Relaxed structures from a DFT study of an N vacancy near the interface of pseudomorphic Al0.25Ga0.75N on GaN(0001)

They can include metastable forms and reference structures, such as a clean host or a free molecule. Learned potentials proposed many of the starting structures, and made any amorphous part.

A reaction's end (Al20Ga140H2N159, charge +1), relaxed in r2SCAN:
321
Lattice="12.7344 0 0 0 11.0283 0 0 0 25.7721" pbc="T T T"
N 3.17 1.833 0.669
N 6.352 1.834 0.712
N 9.535 1.828 0.658
N 12.717 1.809 0.686
N 1.567 4.582 0.716
N 4.759 4.59 0.716
N 7.936 4.589 0.706
N 11.109 4.595 0.685
N 3.171 7.346 0.719
N 6.355 7.348 0.668
N 9.538 7.346 0.709
N 12.725 7.343 0.669
N 1.582 10.099 0.714
N 4.762 10.105 0.715
N 7.949 10.102 0.71
N 11.13 10.091 0.708
Ga 1.583 0.913 1.325
Ga 4.758 0.918 1.335
Ga 7.949 0.914 1.328
Ga 11.116 0.903 1.318
Ga 12.683 3.647 1.268
Ga 3.17 3.663 1.318
Ga 6.352 3.669 1.341
Ga 9.525 3.66 1.317
Ga 1.575 6.43 1.32
Ga 4.772 6.433 1.334
Ga 7.942 6.43 1.329
Ga 11.133 6.429 1.324
Ga 3.174 9.186 1.344
Ga 6.356 9.181 1.332
Ga 9.536 9.18 1.341
Ga 12.724 9.176 1.333
N 12.643 3.621 3.203
N 1.583 0.917 3.292
N 4.752 0.928 3.3
N 7.942 0.913 3.288
N 11.114 0.891 3.279
N 3.151 3.681 3.311
N 6.344 3.673 3.296
N 9.517 3.66 3.277
N 1.583 6.403 3.315
N 4.772 6.434 3.297
N 7.949 6.43 3.289
N 11.141 6.426 3.289
N 3.174 9.184 3.301
N 6.356 9.189 3.292
N 9.538 9.177 3.296
N 12.733 9.169 3.3
Ga 1.491 4.535 3.746
Ga 3.165 1.843 3.938
Ga 6.356 1.837 3.926
Ga 9.533 1.826 3.92
Ga 12.702 1.803 3.894
Ga 4.766 4.602 3.927
Ga 7.94 4.593 3.918
Ga 11.1 4.583 3.892
Ga 3.186 7.349 3.93
Ga 9.544 7.343 3.924
Ga 12.732 7.335 3.937
Ga 6.366 7.356 3.931
Ga 1.586 10.105 3.928
Ga 4.769 10.113 3.924
Ga 7.951 10.105 3.925
Ga 11.131 10.087 3.92
H 1.002 4.223 5.376
N 9.547 1.829 5.879
N 12.704 1.785 5.859
N 3.161 1.911 5.903
N 6.37 1.851 5.886
N 4.841 4.622 5.883
N 7.97 4.606 5.876
N 11.099 4.596 5.857
N 0.055 7.304 5.902
N 9.573 7.346 5.882
N 3.241 7.415 5.885
N 6.39 7.371 5.887
N 1.601 10.123 5.889
N 4.788 10.15 5.883
N 7.968 10.111 5.883
N 11.149 10.076 5.88
H 2.299 5.016 6.448
Ga 1.585 0.933 6.531
Ga 4.783 0.946 6.532
Ga 7.956 0.915 6.524
Ga 11.117 0.879 6.52
Ga 12.596 3.588 6.474
Ga 6.411 3.682 6.531
Ga 9.528 3.666 6.52
Ga 7.976 6.44 6.524
Ga 11.156 6.425 6.529
Ga 4.812 6.459 6.535
Ga 0.013 9.19 6.528
Ga 3.212 9.245 6.534
Ga 6.376 9.208 6.526
Ga 9.55 9.179 6.526
Ga 3.355 3.691 6.63
Ga 1.692 6.587 6.632
N 0.038 3.696 8.406
N 1.603 0.928 8.478
N 4.785 0.932 8.481
N 7.966 0.925 8.476
N 11.152 0.926 8.47
N 3.223 3.674 8.539
N 6.387 3.686 8.486
N 9.568 3.68 8.471
N 4.788 6.443 8.486
N 7.972 6.439 8.476
N 11.157 6.44 8.476
N 1.608 6.474 8.541
N 0.009 9.198 8.477
N 3.198 9.208 8.487
N 6.376 9.2 8.478
N 9.56 9.195 8.48
Ga 0.013 1.844 9.107
Ga 3.196 1.828 9.146
Ga 6.38 1.846 9.127
Ga 9.558 1.842 9.117
Ga 1.618 4.613 9.12
Ga 7.981 4.605 9.126
Ga 11.158 4.605 9.107
Ga 6.386 7.364 9.123
Ga 9.56 7.357 9.122
Ga 12.729 7.372 9.145
Ga 1.599 10.117 9.127
Ga 4.793 10.123 9.129
Ga 7.968 10.117 9.122
Ga 11.15 10.117 9.122
Ga 4.815 4.617 9.158
Ga 3.22 7.38 9.159
N 0.009 1.849 11.056
N 3.192 1.841 11.084
N 6.376 1.843 11.077
N 9.559 1.844 11.063
N 1.603 4.603 11.066
N 4.79 4.608 11.095
N 7.975 4.603 11.075
N 11.157 4.599 11.056
N 0.005 7.362 11.082
N 3.2 7.362 11.096
N 6.38 7.36 11.07
N 9.562 7.354 11.072
N 1.597 10.118 11.076
N 4.788 10.12 11.078
N 7.966 10.117 11.073
N 11.154 10.118 11.071
Ga 1.597 0.927 11.721
Ga 4.786 0.926 11.728
Ga 7.97 0.925 11.718
Ga 11.149 0.928 11.712
Ga 0.011 3.683 11.707
Ga 3.194 3.681 11.722
Ga 6.384 3.681 11.717
Ga 9.565 3.679 11.713
Ga 1.599 6.442 11.721
Ga 4.794 6.446 11.735
Ga 7.969 6.441 11.72
Ga 11.151 6.437 11.719
Ga 0.006 9.199 11.725
Ga 3.193 9.205 11.718
Ga 6.378 9.196 11.721
Ga 9.56 9.196 11.706
N 0.006 3.681 13.647
N 9.557 9.194 13.648
N 1.625 0.943 13.673
N 4.751 0.942 13.679
N 7.996 0.941 13.672
N 11.118 0.942 13.667
N 3.189 3.646 13.674
N 9.559 3.645 13.668
N 6.375 3.68 13.656
N 1.567 6.455 13.674
N 4.814 6.457 13.684
N 7.934 6.456 13.674
N 11.178 6.452 13.672
N 0.005 9.16 13.677
N 3.188 9.198 13.657
N 6.373 9.159 13.675
Ga 0.004 1.843 14.295
Al 3.188 1.843 14.282
Ga 6.374 1.842 14.298
Al 9.557 1.843 14.278
Ga 1.597 4.599 14.296
Ga 4.782 4.599 14.297
Ga 7.967 4.599 14.295
Ga 11.149 4.598 14.295
Al 0.005 7.356 14.28
Ga 3.188 7.358 14.297
Al 6.375 7.358 14.286
Ga 9.557 7.357 14.294
Ga 1.596 10.115 14.298
Ga 4.782 10.114 14.299
Ga 7.966 10.113 14.294
Ga 11.146 10.115 14.293
N 3.185 1.84 16.172
N 9.553 1.84 16.169
N 0.001 1.876 16.247
N 6.369 1.875 16.249
N 1.562 4.579 16.247
N 4.808 4.579 16.249
N 7.931 4.579 16.247
N 11.176 4.579 16.246
N 0.002 7.354 16.171
N 3.185 7.39 16.249
N 6.37 7.355 16.175
N 9.553 7.39 16.246
N 1.624 10.094 16.249
N 7.992 10.094 16.246
N 11.113 10.094 16.246
N 4.746 10.093 16.25
Al 0.001 3.678 16.849
Al 6.369 3.678 16.849
Al 9.552 9.192 16.847
Ga 1.599 0.925 16.854
Ga 4.77 0.925 16.854
Ga 7.967 0.924 16.852
Ga 11.137 0.925 16.852
Ga 3.185 3.671 16.854
Ga 9.552 3.67 16.852
Ga 1.587 6.439 16.854
Ga 4.783 6.439 16.854
Ga 7.955 6.439 16.853
Ga 11.15 6.439 16.852
Ga 0 9.185 16.852
Al 3.185 9.192 16.85
Ga 6.369 9.185 16.855
N 6.364 3.676 18.739
N 12.732 3.676 18.739
N 3.181 9.189 18.74
N 9.548 9.19 18.737
N 1.622 0.938 18.809
N 4.739 0.938 18.809
N 7.989 0.937 18.807
N 11.107 0.937 18.807
N 3.181 3.638 18.809
N 9.548 3.637 18.807
N 1.557 6.451 18.809
N 4.806 6.452 18.809
N 7.923 6.452 18.808
N 11.173 6.452 18.807
N 6.364 9.152 18.809
N 12.732 9.151 18.807
Al 3.181 1.838 19.411
Ga 6.364 1.844 19.411
Al 9.547 1.837 19.408
Ga 12.731 1.843 19.411
Ga 1.583 4.591 19.412
Ga 4.778 4.591 19.412
Ga 7.949 4.591 19.41
Ga 11.145 4.591 19.41
Ga 3.181 7.358 19.413
Al 6.364 7.352 19.411
Ga 9.547 7.358 19.41
Al 12.732 7.351 19.41
Ga 1.595 10.104 19.411
Ga 4.767 10.105 19.413
Ga 7.962 10.105 19.411
Ga 11.134 10.104 19.409
N 3.178 1.836 21.3
N 9.543 1.834 21.296
N 6.36 7.35 21.301
N 12.729 7.349 21.299
N 6.36 1.873 21.369
N 12.728 1.872 21.37
N 1.552 4.573 21.371
N 4.8 4.574 21.371
N 7.917 4.574 21.368
N 11.168 4.573 21.369
N 3.177 7.387 21.372
N 9.543 7.387 21.367
N 1.619 10.086 21.369
N 4.736 10.087 21.371
N 7.985 10.087 21.369
N 11.103 10.085 21.367
Ga 1.593 0.918 21.966
Ga 4.762 0.919 21.97
Ga 7.957 0.919 21.968
Ga 11.127 0.917 21.964
Ga 3.176 3.665 21.97
Al 6.358 3.673 21.971
Ga 9.54 3.664 21.963
Al 12.726 3.672 21.969
Ga 1.579 6.434 21.97
Ga 4.775 6.434 21.971
Ga 7.945 6.434 21.969
Ga 11.142 6.436 21.965
Al 3.177 9.187 21.973
Ga 6.36 9.18 21.971
Al 9.543 9.187 21.97
Ga 12.728 9.18 21.969
N 1.62 0.93 23.925
N 4.729 0.934 23.93
N 7.98 0.933 23.927
N 11.092 0.928 23.921
N 3.172 3.631 23.932
N 9.534 3.628 23.921
N 6.353 3.671 23.866
N 12.721 3.669 23.866
N 1.548 6.448 23.932
N 4.8 6.448 23.933
N 7.913 6.449 23.928
N 11.167 6.453 23.923
N 6.356 9.145 23.93
N 12.726 9.144 23.929
N 3.175 9.184 23.869
N 9.539 9.184 23.864
Al 3.173 1.831 24.534
Ga 6.356 1.837 24.526
Al 9.537 1.831 24.529
Ga 12.722 1.825 24.507
Ga 1.576 4.587 24.52
Ga 4.768 4.589 24.526
Ga 7.941 4.588 24.522
Ga 11.124 4.592 24.506
Al 6.357 7.348 24.537
Al 12.724 7.347 24.534
Ga 3.175 7.351 24.528
Ga 9.539 7.352 24.523
Ga 1.586 10.1 24.526
Ga 4.763 10.103 24.528
Ga 7.952 10.102 24.525
Ga 11.128 10.097 24.523

A reaction's end (Al20Ga140H2N159, charge +1), relaxed in HSE06:
321
Lattice="12.7344 0 0 0 11.0283 0 0 0 25.7721" pbc="T T T"
N 3.185 1.808 0.64
N 12.707 7.368 0.64
N 6.366 1.839 0.71
N 9.548 1.839 0.668
N 12.729 1.824 0.695
N 1.588 4.593 0.739
N 4.794 4.598 0.69
N 7.956 4.594 0.71
N 11.128 4.6 0.696
N 6.362 7.349 0.667
N 3.194 7.365 0.689
N 9.542 7.355 0.71
N 1.589 10.103 0.707
N 4.775 10.104 0.709
N 7.956 10.107 0.712
N 11.132 10.11 0.709
Ga 3.227 3.634 1.244
Ga 1.575 6.492 1.244
Ga 1.593 0.914 1.322
Ga 4.777 0.911 1.327
Ga 7.962 0.919 1.332
Ga 11.129 0.917 1.332
Ga 6.375 3.672 1.34
Ga 9.542 3.67 1.333
Ga 12.69 3.652 1.276
Ga 4.777 6.434 1.325
Ga 7.949 6.435 1.332
Ga 11.135 6.439 1.324
Ga 3.184 9.197 1.337
Ga 6.366 9.181 1.332
Ga 9.544 9.19 1.345
Ga 12.723 9.193 1.327
N 3.213 3.632 3.212
N 1.565 6.48 3.213
N 1.59 0.919 3.286
N 4.774 0.914 3.292
N 7.962 0.918 3.293
N 11.146 0.928 3.294
N 6.371 3.67 3.3
N 9.557 3.677 3.295
N 12.716 3.667 3.268
N 4.759 6.424 3.294
N 7.949 6.432 3.294
N 11.137 6.434 3.286
N 3.177 9.193 3.298
N 6.362 9.181 3.294
N 9.548 9.191 3.301
N 12.727 9.191 3.29
Ga 1.601 4.601 3.43
Ga 0.005 1.834 3.938
Ga 3.182 1.822 3.919
Ga 6.37 1.829 3.93
Ga 9.551 1.839 3.934
Ga 4.784 4.577 3.919
Ga 7.964 4.595 3.932
Ga 11.139 4.606 3.938
Ga 6.358 7.346 3.933
Ga 3.17 7.365 3.919
Ga 9.541 7.354 3.928
Ga 12.715 7.359 3.92
Ga 1.583 10.11 3.927
Ga 4.776 10.105 3.929
Ga 7.954 10.107 3.93
Ga 11.137 10.116 3.93
H 2.925 5.36 4.801
H 2.375 5.044 5.238
N 3.176 1.838 5.883
N 6.366 1.832 5.888
N 9.554 1.841 5.888
N 0.021 1.88 5.891
N 4.747 4.566 5.901
N 7.965 4.592 5.89
N 11.183 4.596 5.891
N 3.138 7.335 5.901
N 6.346 7.34 5.89
N 12.726 7.347 5.883
N 9.545 7.353 5.886
N 1.585 10.112 5.886
N 4.765 10.099 5.887
N 7.953 10.106 5.887
N 11.144 10.124 5.888
Ga 1.581 0.919 6.534
Ga 4.785 0.905 6.53
Ga 7.963 0.916 6.527
Ga 11.153 0.944 6.529
Ga 0.113 3.747 6.543
Ga 6.378 3.666 6.535
Ga 9.573 3.676 6.529
Ga 4.758 6.423 6.537
Ga 7.952 6.432 6.527
Ga 11.129 6.43 6.532
Ga 3.172 9.193 6.537
Ga 6.363 9.183 6.527
Ga 9.549 9.196 6.527
Ga 12.725 9.205 6.53
Ga 3.22 3.604 6.629
Ga 1.539 6.487 6.627
N 1.592 0.917 8.485
N 4.773 0.918 8.481
N 7.959 0.92 8.48
N 11.147 0.924 8.479
N 0.006 3.681 8.505
N 3.187 3.669 8.537
N 6.368 3.675 8.487
N 9.555 3.679 8.48
N 1.585 6.44 8.537
N 4.768 6.43 8.486
N 7.955 6.433 8.479
N 11.139 6.435 8.483
N 3.18 9.189 8.489
N 6.364 9.189 8.48
N 9.55 9.192 8.481
N 12.731 9.189 8.481
Ga 0 1.839 9.129
Ga 6.369 1.835 9.127
Ga 9.552 1.84 9.12
Ga 4.79 4.601 9.148
Ga 7.965 4.596 9.123
Ga 11.141 4.597 9.128
Ga 3.194 7.359 9.149
Ga 6.367 7.353 9.122
Ga 9.545 7.354 9.123
Ga 1.586 10.108 9.131
Ga 4.778 10.108 9.127
Ga 7.957 10.111 9.122
Ga 11.139 10.116 9.122
Ga 3.182 1.814 9.151
Ga 1.585 4.592 9.16
Ga 12.71 7.363 9.15
N 0 1.836 11.082
N 3.183 1.833 11.089
N 6.366 1.835 11.078
N 9.55 1.839 11.07
N 1.596 4.598 11.1
N 4.775 4.597 11.091
N 7.962 4.596 11.076
N 11.14 4.598 11.081
N 3.184 7.351 11.092
N 6.365 7.352 11.071
N 9.549 7.35 11.076
N 12.729 7.355 11.088
N 1.587 10.11 11.081
N 4.777 10.11 11.078
N 7.955 10.111 11.075
N 11.143 10.112 11.075
Ga 1.589 0.918 11.73
Ga 4.777 0.917 11.728
Ga 7.961 0.919 11.719
Ga 11.138 0.921 11.72
Ga 3.186 3.672 11.733
Ga 6.371 3.674 11.714
Ga 9.55 3.674 11.72
Ga 12.73 3.675 11.717
Ga 1.588 6.438 11.733
Ga 4.78 6.436 11.731
Ga 7.956 6.434 11.72
Ga 11.137 6.434 11.728
Ga 3.183 9.194 11.716
Ga 6.367 9.188 11.72
Ga 9.549 9.191 11.707
Ga 12.73 9.193 11.728
N 1.62 0.936 13.684
N 4.745 0.935 13.682
N 7.988 0.936 13.675
N 11.111 0.937 13.677
N 3.183 3.641 13.685
N 9.549 3.641 13.677
N 6.367 3.675 13.656
N 12.732 3.676 13.659
N 1.56 6.452 13.685
N 4.804 6.451 13.684
N 7.927 6.45 13.676
N 11.17 6.45 13.682
N 3.182 9.191 13.658
N 6.366 9.155 13.676
N 9.549 9.19 13.651
N 12.732 9.157 13.682
Al 3.183 1.837 14.287
Ga 6.368 1.839 14.298
Al 9.549 1.838 14.281
Ga 12.731 1.84 14.3
Ga 1.588 4.594 14.3
Ga 4.777 4.594 14.301
Ga 7.957 4.594 14.297
Ga 11.141 4.594 14.299
Ga 3.182 7.355 14.301
Al 6.367 7.353 14.284
Ga 9.548 7.355 14.297
Al 12.731 7.353 14.286
Ga 1.591 10.108 14.301
Ga 4.774 10.107 14.299
Ga 7.959 10.108 14.294
Ga 11.137 10.109 14.297
N 3.182 1.837 16.178
N 9.549 1.838 16.174
N 6.366 7.352 16.176
N 12.732 7.352 16.178
N 7.987 10.092 16.248
N 6.366 1.873 16.251
N 12.732 1.873 16.253
N 1.56 4.577 16.253
N 4.804 4.577 16.253
N 7.927 4.577 16.25
N 11.171 4.577 16.252
N 3.182 7.387 16.254
N 9.549 7.387 16.25
N 1.62 10.091 16.254
N 4.744 10.091 16.252
N 11.11 10.092 16.251
Al 6.366 3.676 16.85
Al 9.548 9.19 16.848
Ga 1.597 0.923 16.855
Ga 4.767 0.923 16.854
Ga 7.965 0.922 16.852
Ga 11.133 0.923 16.853
Ga 3.182 3.667 16.855
Ga 9.549 3.667 16.853
Al 12.732 3.676 16.851
Ga 1.582 6.437 16.855
Ga 4.782 6.437 16.854
Ga 7.95 6.437 16.852
Ga 11.147 6.437 16.854
Al 3.182 9.19 16.85
Ga 6.366 9.182 16.853
Ga 12.731 9.182 16.854
N 6.365 3.676 18.741
N 12.732 3.676 18.743
N 3.182 9.189 18.741
N 9.547 9.19 18.739
N 1.622 0.938 18.811
N 4.741 0.937 18.81
N 7.99 0.937 18.808
N 11.107 0.937 18.809
N 3.181 3.639 18.812
N 9.548 3.638 18.809
N 1.557 6.451 18.812
N 4.806 6.451 18.811
N 7.924 6.451 18.808
N 11.172 6.451 18.811
N 6.366 9.152 18.808
N 12.731 9.152 18.81
Al 3.182 1.838 19.41
Ga 6.367 1.845 19.408
Al 9.548 1.837 19.408
Ga 12.731 1.845 19.41
Ga 1.583 4.59 19.411
Ga 4.78 4.59 19.41
Ga 7.95 4.591 19.409
Ga 11.146 4.59 19.41
Ga 3.181 7.359 19.41
Al 6.366 7.352 19.408
Ga 9.547 7.36 19.409
Al 12.732 7.352 19.41
Ga 1.596 10.104 19.407
Ga 4.768 10.104 19.408
Ga 7.963 10.105 19.41
Ga 11.132 10.105 19.408
N 3.183 1.838 21.302
N 9.547 1.837 21.299
N 6.367 7.352 21.298
N 12.732 7.352 21.302
N 6.367 1.874 21.367
N 12.73 1.875 21.371
N 1.557 4.575 21.374
N 4.806 4.575 21.371
N 7.925 4.577 21.367
N 11.172 4.575 21.371
N 3.18 7.389 21.371
N 9.546 7.39 21.367
N 1.621 10.089 21.365
N 4.742 10.089 21.367
N 7.988 10.09 21.369
N 11.105 10.09 21.367
Ga 1.596 0.92 21.959
Ga 4.77 0.92 21.962
Ga 7.964 0.922 21.968
Ga 11.129 0.922 21.964
Ga 3.182 3.667 21.967
Al 6.368 3.674 21.965
Ga 9.546 3.665 21.964
Al 12.731 3.675 21.969
Ga 1.581 6.437 21.966
Ga 4.783 6.438 21.96
Ga 7.949 6.437 21.967
Ga 11.143 6.438 21.96
Al 3.182 9.192 21.964
Ga 6.366 9.181 21.967
Al 9.547 9.19 21.969
Ga 12.73 9.184 21.961
N 1.622 0.933 23.919
N 4.745 0.934 23.921
N 7.991 0.937 23.929
N 11.101 0.937 23.924
N 3.182 3.635 23.935
N 9.545 3.634 23.924
N 6.37 3.672 23.861
N 12.731 3.675 23.872
N 1.554 6.453 23.935
N 4.811 6.454 23.919
N 7.921 6.451 23.928
N 11.167 6.454 23.919
N 6.366 9.149 23.928
N 3.182 9.194 23.86
N 9.546 9.19 23.866
N 12.728 9.156 23.92
Al 3.184 1.823 24.513
Ga 6.367 1.84 24.523
Al 9.547 1.837 24.535
Ga 12.73 1.831 24.508
Ga 1.585 4.591 24.517
Ga 4.789 4.596 24.505
Ga 7.953 4.592 24.523
Ga 11.134 4.596 24.509
Ga 3.191 7.363 24.504
Al 6.367 7.352 24.534
Ga 9.543 7.358 24.523
Al 12.719 7.36 24.514
Ga 1.592 10.103 24.519
Ga 4.772 10.105 24.521
Ga 7.96 10.106 24.526
Ga 11.131 10.107 24.522

A reaction's end (Al20Ga140H2N159, charge +1), relaxed in HSE06:
321
Lattice="12.7344 0 0 0 11.0283 0 0 0 25.7721" pbc="T T T"
N 3.197 1.806 0.642
N 0.011 1.835 0.713
N 6.379 1.83 0.703
N 9.563 1.832 0.667
N 1.609 4.582 0.716
N 4.809 4.594 0.684
N 7.975 4.589 0.706
N 11.159 4.589 0.715
N 0.009 7.345 0.673
N 3.19 7.346 0.713
N 6.376 7.344 0.664
N 9.56 7.35 0.712
N 1.602 10.099 0.713
N 4.781 10.091 0.708
N 7.969 10.101 0.71
N 11.149 10.105 0.715
Ga 1.606 0.912 1.323
Ga 4.788 0.903 1.316
Ga 7.975 0.914 1.326
Ga 11.148 0.918 1.333
Ga 3.232 3.641 1.253
Ga 0.009 3.667 1.328
Ga 6.389 3.666 1.328
Ga 9.562 3.664 1.327
Ga 1.596 6.431 1.315
Ga 4.791 6.429 1.321
Ga 7.963 6.43 1.327
Ga 11.152 6.432 1.331
Ga 0.007 9.181 1.33
Ga 3.191 9.181 1.345
Ga 6.378 9.175 1.327
Ga 9.558 9.186 1.343
N 3.272 3.618 3.193
N 1.6 0.916 3.292
N 4.797 0.891 3.279
N 7.976 0.913 3.288
N 11.159 0.927 3.3
N 0.029 3.683 3.318
N 6.397 3.662 3.284
N 9.571 3.671 3.288
N 1.594 6.404 3.311
N 4.777 6.425 3.289
N 7.962 6.429 3.289
N 11.147 6.433 3.296
N 0.006 9.181 3.293
N 3.182 9.171 3.308
N 6.376 9.175 3.288
N 9.559 9.19 3.3
Ga 1.692 4.536 3.732
Ga 0.015 1.842 3.933
Ga 3.212 1.805 3.896
Ga 6.382 1.824 3.915
Ga 9.559 1.837 3.928
Ga 4.813 4.583 3.891
Ga 7.976 4.592 3.917
Ga 11.148 4.601 3.926
Ga 3.183 7.333 3.932
Ga 6.371 7.343 3.926
Ga 12.729 7.349 3.931
Ga 9.549 7.354 3.926
Ga 1.593 10.104 3.927
Ga 4.785 10.087 3.919
Ga 7.962 10.104 3.924
Ga 11.148 10.112 3.923
H 2.186 4.233 5.369
N 3.209 1.786 5.86
N 6.368 1.829 5.878
N 9.545 1.85 5.888
N 0.018 1.908 5.903
N 4.816 4.595 5.857
N 7.947 4.605 5.876
N 11.075 4.619 5.884
N 3.126 7.304 5.901
N 6.343 7.346 5.885
N 9.527 7.369 5.886
N 12.676 7.412 5.887
N 1.579 10.123 5.889
N 4.767 10.077 5.88
N 7.947 10.11 5.883
N 11.127 10.147 5.883
Ga 1.594 0.932 6.531
Ga 4.798 0.879 6.519
Ga 7.958 0.914 6.523
Ga 11.132 0.943 6.531
Ga 3.324 3.587 6.476
Ga 6.389 3.666 6.519
Ga 9.504 3.682 6.531
H 0.891 5.006 6.46
Ga 4.759 6.425 6.528
Ga 7.94 6.439 6.523
Ga 11.104 6.457 6.535
Ga 3.168 9.19 6.527
Ga 6.364 9.179 6.525
Ga 9.539 9.205 6.525
Ga 12.703 9.243 6.533
Ga 12.555 3.684 6.635
Ga 1.491 6.591 6.635
N 3.142 3.696 8.405
N 1.576 0.928 8.479
N 4.762 0.926 8.471
N 7.947 0.924 8.477
N 11.13 0.931 8.482
N 6.346 3.679 8.474
N 9.528 3.685 8.484
N 12.69 3.672 8.544
N 4.756 6.439 8.477
N 7.942 6.438 8.477
N 11.126 6.442 8.488
N 1.572 6.474 8.543
N 3.171 9.197 8.48
N 6.354 9.195 8.478
N 9.538 9.199 8.481
N 12.717 9.207 8.486
Ga 3.167 1.845 9.105
Ga 6.356 1.84 9.119
Ga 9.534 1.846 9.125
Ga 1.563 4.612 9.12
Ga 4.754 4.605 9.107
Ga 7.936 4.604 9.126
Ga 3.185 7.371 9.148
Ga 6.354 7.358 9.12
Ga 9.528 7.362 9.125
Ga 1.579 10.117 9.127
Ga 4.766 10.117 9.122
Ga 7.944 10.116 9.122
Ga 11.123 10.122 9.129
Ga 12.718 1.825 9.15
Ga 11.096 4.616 9.16
Ga 12.694 7.381 9.158
N 6.355 1.841 11.07
N 9.538 1.845 11.073
N 12.722 1.837 11.091
N 3.171 1.851 11.053
N 1.582 4.603 11.067
N 4.752 4.599 11.058
N 7.944 4.603 11.076
N 11.12 4.607 11.098
N 3.175 7.358 11.089
N 6.353 7.357 11.068
N 9.535 7.357 11.077
N 12.714 7.364 11.093
N 1.579 10.118 11.077
N 4.765 10.118 11.073
N 7.943 10.116 11.075
N 11.131 10.119 11.079
Ga 1.587 0.927 11.722
Ga 4.761 0.928 11.713
Ga 7.948 0.925 11.719
Ga 11.124 0.925 11.729
Ga 3.169 3.68 11.719
Ga 6.35 3.68 11.702
Ga 9.53 3.678 11.729
Ga 12.72 3.683 11.711
Ga 1.577 6.442 11.722
Ga 4.767 6.437 11.72
Ga 7.942 6.441 11.721
Ga 11.124 6.446 11.737
Ga 3.174 9.2 11.715
Ga 6.354 9.193 11.718
Ga 9.536 9.197 11.71
Ga 12.721 9.202 11.73
N 6.355 3.68 13.646
N 1.616 0.942 13.676
N 4.735 0.942 13.669
N 7.979 0.941 13.674
N 11.102 0.941 13.681
N 3.173 3.645 13.672
N 9.539 3.645 13.681
N 12.725 3.681 13.653
N 1.552 6.454 13.676
N 4.797 6.452 13.674
N 7.919 6.455 13.676
N 11.161 6.456 13.686
N 3.175 9.195 13.655
N 6.357 9.159 13.674
N 9.541 9.194 13.653
N 12.726 9.163 13.682
Al 3.176 1.843 14.282
Ga 6.357 1.844 14.293
Al 9.54 1.841 14.285
Ga 12.726 1.844 14.297
Ga 1.581 4.598 14.298
Ga 4.768 4.597 14.297
Ga 7.945 4.598 14.297
Ga 11.134 4.598 14.299
Ga 3.175 7.357 14.295
Al 6.358 7.356 14.281
Ga 9.539 7.359 14.301
Al 12.726 7.357 14.285
Ga 1.586 10.114 14.3
Ga 4.766 10.114 14.295
Ga 7.951 10.112 14.296
Ga 11.131 10.112 14.301
N 3.179 1.84 16.173
N 9.545 1.84 16.176
N 6.362 1.875 16.246
N 12.73 1.875 16.249
N 1.557 4.579 16.25
N 4.8 4.579 16.248
N 7.922 4.579 16.249
N 3.179 7.389 16.248
N 6.362 7.354 16.173
N 12.73 7.354 16.176
N 4.74 10.094 16.248
N 7.984 10.093 16.248
N 11.168 4.579 16.251
N 9.545 7.389 16.252
N 1.617 10.094 16.251
N 11.107 10.093 16.252
Al 6.362 3.677 16.849
Al 3.179 9.192 16.849
Ga 1.595 0.925 16.855
Ga 4.763 0.925 16.853
Ga 7.961 0.924 16.853
Ga 11.13 0.925 16.855
Ga 3.179 3.669 16.855
Ga 9.545 3.669 16.854
Al 12.73 3.678 16.851
Ga 1.58 6.439 16.855
Ga 4.778 6.439 16.853
Ga 7.946 6.439 16.854
Ga 11.145 6.439 16.855
Ga 6.362 9.183 16.852
Al 9.545 9.192 16.852
Ga 12.729 9.183 16.855
N -0.001 3.676 18.741
N 6.366 3.675 18.74
N 3.182 9.189 18.739
N 9.55 9.19 18.742
N 1.623 0.937 18.81
N 4.742 0.937 18.808
N 7.991 0.937 18.808
N 11.11 0.937 18.81
N 3.182 3.638 18.81
N 9.55 3.638 18.809
N 1.558 6.451 18.81
N 4.807 6.451 18.809
N 7.926 6.451 18.809
N 11.174 6.451 18.81
N 6.366 9.152 18.808
N 12.733 9.152 18.811
Ga -0.001 1.845 19.412
Al 3.183 1.837 19.41
Ga 6.367 1.844 19.409
Al 9.551 1.837 19.41
Ga 1.584 4.59 19.412
Ga 4.782 4.59 19.41
Ga 7.952 4.59 19.41
Ga 11.149 4.591 19.412
Al -0.001 7.351 19.412
Ga 3.183 7.359 19.41
Al 6.367 7.351 19.409
Ga 9.55 7.359 19.412
Ga 1.598 10.104 19.411
Ga 4.768 10.103 19.41
Ga 7.965 10.104 19.411
Ga 11.135 10.104 19.413
N 3.187 1.834 21.301
N 9.555 1.835 21.3
N 0.003 7.349 21.303
N 6.372 7.349 21.299
N 0.003 1.873 21.371
N 6.372 1.871 21.367
N 1.563 4.573 21.372
N 4.812 4.574 21.37
N 7.932 4.574 21.368
N 11.179 4.574 21.372
N 3.185 7.386 21.369
N 9.555 7.387 21.371
N 1.626 10.086 21.37
N 4.746 10.085 21.368
N 7.995 10.087 21.37
N 11.114 10.088 21.372
Ga 1.601 0.918 21.965
Ga 4.774 0.917 21.963
Ga 7.971 0.919 21.968
Ga 11.138 0.92 21.97
Al 0.004 3.672 21.971
Ga 3.188 3.663 21.967
Al 6.374 3.671 21.965
Ga 9.555 3.664 21.969
Ga 1.587 6.434 21.97
Ga 4.787 6.437 21.964
Ga 7.955 6.434 21.968
Ga 11.153 6.434 21.971
Ga 0.003 9.178 21.971
Al 3.186 9.187 21.97
Ga 6.371 9.178 21.968
Al 9.554 9.187 21.972
N 1.629 0.93 23.924
N 4.753 0.928 23.921
N 8.003 0.933 23.927
N 11.116 0.933 23.93
N 3.193 3.629 23.93
N 9.561 3.631 23.929
N 0.008 3.671 23.869
N 6.381 3.668 23.858
N 1.564 6.447 23.932
N 7.932 6.448 23.928
N 11.183 6.448 23.932
N 4.817 6.453 23.923
N 0.005 9.145 23.932
N 6.375 9.145 23.927
N 3.188 9.184 23.866
N 9.558 9.185 23.868
Ga 0.007 1.836 24.523
Al 3.193 1.821 24.517
Ga 6.377 1.835 24.518
Al 9.559 1.833 24.535
Ga 1.596 4.587 24.519
Ga 4.798 4.591 24.504
Ga 7.966 4.588 24.521
Ga 11.154 4.588 24.525
Al 0.006 7.347 24.537
Al 6.376 7.347 24.532
Ga 3.191 7.352 24.522
Ga 9.557 7.353 24.526
Ga 1.602 10.099 24.526
Ga 4.779 10.097 24.522
Ga 7.97 10.102 24.524
Ga 11.144 10.102 24.527
